Calculated properties

## SnGeO2F4 (space group P21/c, #14), (010) facet
band alignment in G0W0 (on r²SCAN's bands) results
quasiparticle ionisation energy (IE) from G_0W_0: 11.85 eV
G0W0 electron affinity of the most stable surface: 6.77 eV

## CrTi4O11 (space group P21/m, #11), (100) facet
band alignment in G0W0 (on r²SCAN's bands) results
quasiparticle ionisation energy (IE) from G_0W_0: 9.01 eV
G0W0 electron affinity of the most stable surface: 6.58 eV